Simulation summary

Calculations on wurtzite-structure AlN containing 8.33 at.% calcium and 8.33 at.% hafnium relative to total cations ((0001) growth plane, 0% biaxial strain, disorder represented by a single quasi-random Al40Ca4Hf4N48 supercell) with DFT-PBEsol (remark: not checked against measurements) yield a unit-cell parameter a of 3.210 Å and a unit-cell parameter c of 5.044 Å.
Calculations on one Ta atom on unsupported monolayer h-BN with a hole formed by removing one N and its three neighbours, its 6 rim atoms replaced with O with rev-vdW-DF2 on r2SCAN+rVV10 geometries (remark: not checked against measurements) yield a penetration barrier through the sheet from the landing site of 0.53 eV and a through-sheet diffusion barrier from the deepest site of 0.61 eV.
Calculations on the recoil ejection of H from the surface of clean Cu(111) + 6.1 H/nm² (2.816 eV primary knock-on atom H in the topmost position, 3 H–Cu bonds to the slab, directed along the normal toward vacuum, 0.66 nm² cell, 0 K, one simulation) with r2SCAN molecular dynamics yield a perpendicular kinetic energy E_⊥ of H at 2.39 fs of 2.28 eV, a perpendicular kinetic energy E_⊥ of H at 5.28 fs of 1.26 eV, a perpendicular kinetic energy E_⊥ of H at 9.55 fs of 0.49 eV and a perpendicular kinetic energy E_⊥ of H at 14.9 fs of 0.25 eV.
With r2SCAN with spin–orbit coupling, we obtain for WCoP in #62 (r2SCAN-relaxed structure, b < a < c) an areal ballistic conductance for transport normal to the (001) plane of 0.314 ×10¹⁵ S/m², an areal ballistic conductance for transport normal to the (100) plane of 0.191 ×10¹⁵ S/m², an areal ballistic conductance for transport normal to the (010) plane of 0.413 ×10¹⁵ S/m², an areal ballistic conductance for transport normal to the (110) plane of 0.359 ×10¹⁵ S/m², an areal ballistic conductance for transport normal to the (101) plane of 0.268 ×10¹⁵ S/m² and an areal ballistic conductance for transport normal to the (011) plane of 0.387 ×10¹⁵ S/m².
Calculations on Si on Ga's site next to a vacancy of In in InGaZnO4 in P2/m (Ga and Zn ordered in rows, charge -2, on the In site with 6 O at 2.15 to 2.21 Å, atom: Si with 4 O at 1.62 to 1.68 Å, part of the defect) with HSE06 ΔSCF on r2SCAN geometries (remark: such values missed their lab check; the frozen core may make Si's shifts 10 to 20% too large) yield a Si 2p BE shift referenced to the silicon-on-gallium defect with charge +1 of -1.03 eV.
With LC-ωPBE-D3(BJ)/SMD//B3LYP-D4, we obtain for the aqueous cleavage of the Si-O bond of Si(OH)2-O in the ring Si(OH)2O(Si(OH)2O)2 (a cluster model of strained SiO2) by HF with H3O⁺ (explicit solvation by 3 extra waters, 1 molar etchant in preassociated form, associative channel) (remark: this method missed its lab check) an overall free-energy barrier ΔG‡ (25 °C, largest climb from the reactants or any earlier minimum) of 53.5 kJ mol⁻¹ and a log10 of the reaction rate per bond in 1/s from the Eyring equation at 25 °C with the preassociated etchant complex at 1 M of 3.4.
With rev-vdW-DF2, we obtain for the elementary step CH3NH* → CH3N* + H* at the Al/Sc-terminated (111) surface of Al3Sc (remark: not checked against measurements) a ΔE_rxn (species adsorbed separately) of -0.73 eV.
Calculations on the reaction Al(CH3)(Cp)* → Al(CH3)* + (Cp)* on Al/Ni-terminated NiAl(110) with rev-vdW-DF2 (remark: this method puts whole depositions too far uphill) yield a ΔE_rxn (species adsorbed separately) of -0.17 eV.
With r2SCAN+rVV10//rev-vdW-DF2, we obtain for adsorbed SiH2SiH2 on Si-terminated NbSi2(10-12) (remark: the same calculation in rev-vdW-DF2 missed its lab check; an adsorbate has partly split) a ΔE_form (ref. SiH4(g) and H2(g)) of -1.63 eV.
Calculations on the Si-terminated ZrSi2(021) slab with P substituted at one Si site 0.4 Å below the surface (axes c < a < b) with BEEF-vdW on rescaled rev-vdW-DF2 geometries (remark: the same calculation in rev-vdW-DF2 missed its lab check on pure metals) yield a substitution energy of P for Si (P referenced to gas-phase PH3 minus 3/2 H2, Si to solid Si) of -1.22 eV and a segregation energy E_seg with respect to the same type of site at a depth of 5.3 Å (negative if this site is favoured) of -0.80 eV.
Calculations on AlFI adsorbed on Al-terminated γ-TiAl(110) with rev-vdW-DF2 yield a shortest Al–Ti bond length between adsorbate and surface of 2.59 Å, a nearest-neighbor distance from adsorbate Al to surface Al of 2.73 Å, a shortest F–Al bond length between adsorbate and surface of 1.93 Å, a length of the Al–F bond in the adsorbed state of 1.84 Å and a length of the Al–I bond in the adsorbed state of 2.55 Å.
Calculations on the reaction Ru(chd)(CO)3 → Ru(chd)(CO)2* + CO (Ru(chd)(CO)3 = tricarbonyl(1,3-cyclohexadiene)ruthenium) at a full inhibitor layer of acetic acid (bound by AcOH + OH* → C2H3O2* + H2O; 3.4 per nm²), less one molecule per cell, on amorphous SiO2 with 4.1×10¹⁴ OH/cm² (10 Pa gas pressure, 1.45 nm² cell) with transition-state theory on ωB97M-V//r2SCAN+rVV10 (remark: not checked against measurements; one patch of a glass that a learned potential made; the slab has a lower form; with estimated vibrations) yield an Arrhenius parameter E_a for the rate constant from the adsorbed state at 250 °C of 1.38 eV, a log10 k_fwd (k_fwd in s⁻¹, adsorbed reactant) at 250 °C of 1.0, a log10(k_rev/s⁻¹) at 250 °C of 10.5, a −k_B d ln k_des/d(1/T) of the gaseous product at 250 °C of 0.14 eV, a log10 k in s⁻¹ for the product desorption step at 250 °C of 12.1 and a log10 γ (γ = reaction probability per collision) at 250 °C of -10.9.